Computed values

Sn₂GeCSi₈ [Cm, monoclinic] | DFT-PBE (remark: doubtful: it includes the strain energy of another functional's geometry) | energy of mixing from SnGeSi4 and SnCSi4 in the Cm structure: 26.53 meV/atom